Computed values

When Sb_Ga in In3GaAlP5 (space group R3m) (substituted fraction x = 1/4) is calculated with PBE (remark: doubtful: it includes the strain energy of another functional's geometry), the ΔE_sub is 2.11 eV. We ran PBE on As substituting for Se (site 4 of 4) in NbWSe4 (space group P-3m1) (1 in 24) (remark: doubtful: it includes the strain energy of another functional's geometry) and found that its ΔE_sub is 1.66 eV. We ran r2SCAN on S substituting for N (site 4 of 4) in alpha-Si3N4 (space group P31c) (1 in 16) (remark: doubtful) and found that its ΔE_sub is 5.34 eV. When Si substituting for As (site 2 of 3) in Ga5P2As3 (space group Cm) (1 in 9) is calculated with r2SCAN (remark: doubtful: it includes the strain energy of another functional's geometry), the ΔE_sub is 1.63 eV. We ran PET-OMat-S (machine-learned potential) on Ge_Ga in wurtzite GaAs (substituted fraction x = 1/24) and found that its ΔE_sub is 0.90 eV. We ran PBEsol on Sb_Cd (4-fold site) in Cd2AsBr (space group P3m1) (substituted fraction x = 1/18) and found that its ΔE_sub is 0.96 eV. We ran LDA on B substituting for Si in Ge3Si3N8 (space group R3) (1 in 6) (remark: doubtful: it includes the strain energy of another functional's geometry) and found that its ΔE_sub is 2.70 eV. We ran r2SCAN on Cr_W in WMo2 (space group P-3m1) (substituted fraction x = 1/9) and found that its ΔE_sub is 0.63 eV. We ran LDA on Cu_Ni (site 1 of 2) in CoNi3Si8 (space group Pmmm) (substituted fraction x = 1/6) (remark: doubtful: it includes the strain energy of another functional's geometry) and found that its ΔE_sub is 2.09 eV. When P_S in hexagonal CdS (+0.75% biaxial strain in the (0001) plane, 1/18 doping) is calculated with LDA, the ΔE_sub is 2.64 eV. We ran MACE-MPA-0 (machine-learned potential) on Cr_V in HfVS4 (space group P-3m1) (substituted fraction x = 1/4) (remark: doubtful: it includes the strain energy of another functional's geometry) and found that its ΔE_sub is 0.65 eV. When Al substituting for Si (next to 1 Pd, 3 Pt and 5 Ti) in Ti2PtPdSi2 (space group Pmn21) (1 in 8) is calculated with r2SCAN (remark: doubtful: it includes the strain energy of another functional's geometry), the ΔE_sub is 0.67 eV. When Si_Ga in GaBAs2 (space group R3m) (substituted fraction x = 1/7) is calculated with PBEsol, the ΔE_sub is 0.78 eV. We ran PBEsol on Sn_Ga in In2GaAlO6 (space group R3) (substituted fraction x = 1/4) and found that its ΔE_sub is 1.69 eV. When Sb_Ge (site 6 of 6) in SiGe (space group P1) (substituted fraction x = 1/24) is calculated with PBEsol (remark: doubtful: it includes the strain energy of another functional's geometry), the ΔE_sub is 0.89 eV. We ran PBEsol on Au_Cd in CdHgSSe (space group R3m) (substituted fraction x = 1/7) and found that its ΔE_sub is 1.90 eV. When Ge_In in InBP2 (space group P-4m2) (substituted fraction x = 1/8) is calculated with PBE, the ΔE_sub is 0.51 eV. When I substituting for Te in wurtzite MgTe (space group P63mc) (under -0.5% of biaxial strain in the (0001) plane, 1 in 18) is calculated with SevenNet-l3i5 (machine-learned potential), the ΔE_sub is -0.04 eV. When Sn_Ga in Ga2Al3P5 (space group Cm) (substituted fraction x = 1/6) is calculated with PBEsol+D3(BJ) (remark: doubtful: it includes the strain energy of another functional's geometry), the ΔE_sub is 1.46 eV. We ran LDA on Ge_As (site 4 of 6) in In5AlAs6 (space group P1) (substituted fraction x = 1/12) (remark: doubtful: it includes the strain energy of another functional's geometry) and found that its ΔE_sub is 1.22 eV. We ran LDA on Sn_Sb (site 2 of 3) in GeBiSb3Se7 (space group P3m1) (substituted fraction x = 1/12) (remark: doubtful: it includes the strain energy of another functional's geometry) and found that its ΔE_sub is -0.11 eV. We ran PBE on Ga_Sn in InSnO3Br (space group Pmmm) (substituted fraction x = 1/4) (remark: doubtful: it includes the strain energy of another functional's geometry) and found that its ΔE_sub is 1.13 eV. We ran LDA on Pb_Bi in GeBi2Te4 (space group R-3m) (substituted fraction x = 1/8) (remark: doubtful: it includes the strain energy of another functional's geometry) and found that its ΔE_sub is 0.03 eV. We ran PBE on Bi substituting for Ge in Ge3Hf3N8 (space group P-6) (1 in 6) and found that its ΔE_sub is 2.90 eV. When O_C in Ti5C2N3 (space group C2/m) (substituted fraction x = 1/6) is calculated with MACE-MPA-0 (machine-learned potential), the ΔE_sub is -3.53 eV. We ran LDA on S substituting for Te in SnGeSeTe (space group R3m) (1 in 7) (remark: doubtful: it includes the strain energy of another functional's geometry) and found that its ΔE_sub is -0.38 eV. We ran LDA on Cs substituting for K in KBiF6 (space group Ia-3) (1 in 4) and found that its ΔE_sub is 0.05 eV. We ran SevenNet-0+D3(BJ) (machine-learned potential) on S substituting for Se (site 3 of 4) in Bi3Sb3Se4Te5 (space group P1) (1 in 8) and found that its ΔE_sub is -0.02 eV. We ran LDA on Cu_Zn in NaZnSb (space group P4/nmm) (substituted fraction x = 1/8) (remark: doubtful: it includes the strain energy of another functional's geometry) and found that its ΔE_sub is 0.10 eV. We ran optB88-vdW on Nb_Mo in WMoS2Te2 (space group P-6m2) (substituted fraction x = 1/4) and found that its ΔE_sub is -1.54 eV. When La_Ba in Ba2ZrTiO6 (space group Fm-3m) (substituted fraction x = 1/8) is calculated with PBEsol, the ΔE_sub is -0.39 eV. When O_S (site 3 of 3) in HfZrSe3S3 (space group Pm) (substituted fraction x = 1/12) is calculated with PBE (remark: doubtful: it includes the strain energy of another functional's geometry), the ΔE_sub is -1.34 eV.